According to PBEsol ΔSCF on r²SCAN+rVV10 geometries, a B atom (in B2H5; bonded to 3 H and B, and to 3 Ru of the surface) of reacted B2H6 (split into B2H5 (on Ru) and H (on Ru)) on bare Ru(0001) slab (coverage 0.99 per nm²) (remark: its lab check passed, but had no case like this; other products may be lower) has a core-level B 1s binding energy (from the Fermi level, calibrated to one measured line) of 189.38 eV.
At the r²SCAN ΔSCF on r²SCAN+rVV10 geometries level, a B atom (in BCl2; bonded to 2 Cl, and to 2 O of the surface) of reacted BCl3 (split into BCl2 (on Al and O) and Cl (on Al)) on bare α-Al2O3(0001) (coverage 0.73 per nm²) (remark: its lab check passed, but had no case like this; other products may be lower) shows a core-level B 1s binding energy (from the vacuum level of the adsorbate-free surface, calibrated to one measured line) of 198.65 eV.